DFT results

formula & symmetry & system & functional & remark & result \\
\hline
reactant complex of the gas-phase reaction Hf(CH3O)3Cp + cyclo[OSiH2OSiH2OSiH2] → Hf(OSiH2OSiH2OSiH2(cyclo[CHCHCHCHCH]))(CH3O)3 & - & singlet; second reactant: a molecular model of a siloxane ring of three Si; surface modeled: silica & ωB97X-D3(BJ) & - & Si–C separation for the bond created by the reaction 3.85 Å; MBO of the Si–C bond that forms in the reaction 0.00 \\
thermal ALD of RuAl on Al-terminated RuAl(100) from Ru(chd)(CO)3, then AlH(CH3)2 & - & doses: 10 Pa for 2 s then 100 Pa for 10 s, with 5 s purges, chd: 1,3-cyclohexadiene & a mean-field microkinetic model on optB88-vdW//rev-vdW-DF2 (worse than guessing on published processes) & this model missed its lab check; growth from the precursor alone may be false; the model has no sink for the precursor's carbon, so any that stays limits growth; some by-products' volatility is assumed; unlimited, CVD-like growth from an endless supply of gas, off the film's composition, with solid Al2O3 favoured; the co-reactant alone keeps depositing its own metal & net areal density of Al atoms added per cycle at 400 °C 200 atoms/nm²; net areal density of Ru atoms added per cycle at 400 °C 0.20 atoms/nm² \\
α-Al2O3 & R-3c & Zr on Al's site, charge 0, spin 1/2, about C1 symmetry, nucleus: Al with 6 O at 1.80 to 2.00 Å, 3.25 Å from the atom with the most spin & r2SCAN on HSE06 geometries & the isotropic part lacks core polarization & isotropic component of the aluminum-27 hyperfine interaction 16.5 MHz; ²⁷Al anisotropic hyperfine constant b (A∥ = a + 2b) 0.86 MHz \\
α-cristobalite SiO2(101) slab terminated by 2.4 Me3SiO and 2.4 OH groups per nm² of surface & - & O atom (bonded to O and Si of the surface; accepting an H bond from O) of adsorbed atomic O, adsorbate coverage of 0.61 per nm² & r2SCAN ΔSCF on r2SCAN+rVV10 geometries & its lab check passed, but had no case like this; one of several forms of this termination; at best metastable, as a reacted form is lower; a bond of the surface opens & O 1s initial-state shift vs. the substrate line 1.68 eV \\
amorphous-phase InGaZnO4 & - & Zn atom (bonded to 5 O; 2.51 Å from the defect) at interstitial H (charge +1; as a hydroxyl; nearest metals Ga at 2.4 Å, Zn at 2.5 Å, Zn at 2.7 Å, Zn at 2.8 Å and Ga at 2.9 Å) & HSE06 on r2SCAN geometries & such values missed their lab check; a learned potential made the glass; includes a lasting rearrangement of the glass & C_Q(⁶⁷Zn) 27.5 MHz \\
(100) surface of Si0.5Ge0.5 in the 2×1 reconstruction with one H at each end of every dimer & - & etch step (*Ge)(*Si)Si(OH)2 + H2O(g) → (*Si)Si(OH)3 + *GeH (H2O breaking the Si-Ge back bond; once the site has reacted with 1 H2O), at the Si that starts bonded to O at 1.64, O at 1.65, Si at 2.36 and Ge at 2.40 Å, whose 2.40 Å bond breaks, 1.22 nm² cell & transition-state theory on rev-vdW-DF2//r2SCAN+rVV10 & r2SCAN+rVV10 missed its lab check on barriers; one random arrangement of the alloy & log10 of the forward rate per vacant site (s⁻¹) from the gas at a reactant partial pressure of 1 Torr and 25 °C -9.5; log10 of the forward rate per vacant site (s⁻¹) from the gas at a reactant partial pressure of 1 Torr and 250 °C -4.8; log10 of the forward rate per vacant site (s⁻¹) from the gas at a reactant partial pressure of 1 Torr and 600 °C -2.1; base-10 logarithm of the first-order rate constant in s⁻¹ for reaction of the adsorbed reactant at 25 °C -6.2; base-10 logarithm of the first-order rate constant in s⁻¹ for reaction of the adsorbed reactant at 250 °C 1.4; base-10 logarithm of the first-order rate constant in s⁻¹ for reaction of the adsorbed reactant at 600 °C 5.4 \\
monoclinic hafnium(IV) oxide & - & Y dopant on a Hf site paired with a C dopant on an O site, charge +3, at a 3-fold site of O, C1 symmetry, atom: the defect's C, with 2 O, 1 Hf and 1 Y as neighbours & r2SCAN meta-GGA & - & largest eigenvalue of the on-site force-constant matrix (all other atoms held fixed) 58.2 eV/Å²; self-force constant along the middle principal axis with the rest of the lattice frozen 45.7 eV/Å²; minimum principal value of the onsite force-constant tensor Φii (all other atoms clamped) 4.81 eV/Å² \\
tungsten interstitial in amorphous NbN & - & geometry-optimized from the largest cavities, site average & RPBE on r2SCAN geometries & the same calculation in r2SCAN missed its lab check; a learned potential made the glass; the glass settled further at some sites; some hops don't start from their lowest state; single hops understate the barrier to diffusion & single-hop diffusion barrier, easiest hop 1.70 eV; saddle-point solution energy of the lowest-barrier hop vs. bulk W 3.14 eV \\
the gas-phase reaction SiH3(NiPr2) + NH3 → SiH3(NH2) + HNiPr2 & - & - & CCSD(T)//PBE0-D3(BJ) & not checked against measurements; the barrier from the reactants' complex may be much higher & one-step barrier height in enthalpy at 298 K with respect to the free reactants 119.4 kJ/mol \\
CCCO/Ru(10-15) adsorption system & - & - & rev-vdW-DF2 & - & q_Bader(ads) -0.90 e; ΔΦ upon adsorption (1 adsorbate per 1.35 nm²) 0.39 eV; highest harmonic wavenumber of the adsorbate 1812 cm-1 \\
H-terminated Si(100)-(2×1), one H per dimer atom, after substituting F for 6.8 H per nm² & - & reaction H(surface) + 1/2 F2(g) → F(surface) + 1/2 H2(g), in-plane supercell area: 1.18 nm2 & rev-vdW-DF2//r2SCAN+rVV10 & r2SCAN+rVV10 missed its lab check on metals & cumulative average reaction energy up to this coverage, starting from zero -3.65 eV \\
InP & F-43m & under a constant hydrostatic pressure of 4 GPa, in shear on (111) along [11-2], other stresses relaxed, stress and strain counted from the hydrostatic state & r2SCAN meta-GGA & - & enthalpy per atom relative to the unsheared state at a shear strain of 42% 191.5 meV atom⁻¹ \\
dinickel silicide & Pnma & suspended 0.48 nm diameter [001]-oriented nanowire, modeled as a periodic Ni8Si4 cell of 12 atoms & r2SCAN meta-GGA & magnetic here, unlike the bulk, perhaps spuriously; functionals differ widely on its moments; its moments gain little, and may vanish with more k-points & largest local magnetic moment on any atom 0.48 Bohr magnetons; lowest site magnetic moment (largest moment taken as positive) -0.24 Bohr magnetons; net total of the atom-resolved magnetic moments (12-atom cell) 0.05 Bohr magnetons \\
bare anatase TiO2(101) & - & reaction MoO2Cl2 → MoO2Cl* + Cl* (dissociative adsorption), 1.16 nm² cell & transition-state theory on ωB97M-V//r2SCAN+rVV10 & r2SCAN+rVV10 missed its lab check on barriers; a lower path may exist & log₁₀ of the first-order rate constant for reaction from the adsorbed state, in s⁻¹, at 100 °C 7.6; log₁₀ of the first-order rate constant for reaction from the adsorbed state, in s⁻¹, at 200 °C 8.6; log₁₀ of the first-order rate constant for reaction from the adsorbed state, in s⁻¹, at 300 °C 9.3; log₁₀ of the first-order rate constant for reaction from the adsorbed state, in s⁻¹, at 400 °C 9.8 \\
SiBr3CH3 adsorbed on the Si-terminated (112) surface of tetragonal WSi2 & - & - & r2SCAN+rVV10//rev-vdW-DF2 & the same calculation in rev-vdW-DF2 missed its lab check & adsorption energy E_ads (negative = bound) -0.54 eV; formation energy with CH4(g), SiH4(g), HBr(g) and H2(g) as reference species -2.89 eV \\
amorphous In-Zn-O with In:Zn = 2:1 & - & In atom (neighbours O at 2.09, 2.11, 2.16, 2.20 and 2.25 Å; nearest metal In at 3.20 Å; 3.62 Å from the defect) at an O vacancy holding one H (charge 0; as H on metal; the missing O was bonded to 3 In; nearest metals In at 2.0 Å, In at 2.0 Å, In at 2.7 Å, In at 3.4 Å and In at 3.5 Å) & r2SCAN meta-GGA & not checked against measurements; a learned potential made the glass; it may ionize in a larger cell; this method's Ga and In couplings were 30 to 70% too small in two measured radicals; the isotropic part lacks core polarization; this form is never the stable one in HSE06 & Fermi contact term for ¹¹⁵In 57.8 MHz; ¹¹⁵In HFCC (smallest-magnitude principal component) 56.0 MHz; principal hyperfine parameter Aii of ¹¹⁵In (second largest in magnitude) 56.4 MHz; principal hyperfine parameter Aii of ¹¹⁵In (largest in magnitude) 61.0 MHz \\
one sodium adatom on free-standing graphene bearing a Stone-Wales defect & - & as adsorbed, periodic sheet model with 72 atoms & r2SCAN+rVV10 & - & Φ (atom side) 3.12 eV \\
aqueous equilibrium [CoCl4(H2O)2]⁻ ⇌ [CoCl4(OH)]²⁻ + H2O + H⁺ & - & - & r2SCAN-D4/SMD//B3LYP-D4 with 12 explicit outer waters & the same calculation in ωB97M-V/SMD missed its lab check; the method's mean absolute error on like measurements is 2.6 log units; a closed shell was kept, though an open one is lower & −log₁₀ Ka (T = 25 °C) 6.5 \\
transformation of H3PO4 + SiH(OSiH3)3 into Si(OSiH3)3(OP(O)(OH)2) + H2 with H2O as the solvent & - & un-ionized molecules at 1 M in pure water, without explicit solvation & ωB97M-V/SMD//B3LYP-D4 & checked against only a few measurements & Gibbs free energy change for the reaction at 25 °C -78.5 kJ/mol; reaction electronic energy -93.8 kJ/mol \\
an extra Mo atom in amorphous Ga2O3 & - & charge +3, Fermi level at mid-gap, mean over cells' lowest sites & PBEsol on r2SCAN geometries & not checked against measurements; a learned potential made the glass; an electronic state is unsure & solution energy referenced to bulk Mo -1.66 eV; solution energy referenced to the isolated Mo atom -8.78 eV \\
a-Si3N4 surface bearing 4.3 NH2 groups and 4.3 NH groups per nm² & - & reaction Mo(C6H6)2 → Mo(C6H6)* + C6H6, cell footprint 1.16 nm², gas pressure set to 10 Pa & transition-state theory on optB88-vdW//r2SCAN+rVV10 & not checked against measurements; its edge-sharing tetrahedra may be unusually reactive; one patch of a glass that a learned potential made; the slab has a lower form & Arrhenius activation energy for product desorption into the gas phase at 250 °C 0.50 eV; log10 k_des (k_des in s⁻¹) for the gaseous product at 250 °C 10.4 \\
clean molybdenum (110) surface & - & reaction [C5H4N]* + Mo(NtBu)2(NMe2)2 → NMe2* + [C5H4N]Mo(NtBu)2(NMe2)* (Mo(NtBu)2(NMe2)2 = bis(tert-butylimido)bis(dimethylamido)molybdenum) at a full inhibitor layer of pyridine (bound by pyridine → C5H4N* + ½ H2; 4.6 per nm²), less one molecule per cell,, cell footprint 1.54 nm², gas pressure set to 10 Pa & transition-state theory on optB88-vdW//r2SCAN+rVV10 & not checked against measurements; from a constrained structure, not a true saddle; its electronic state is in doubt; with estimated vibrations & decadic logarithm of the rate coefficient in s⁻¹ for reaction out of the adsorbed state at 250 °C -10.6 \\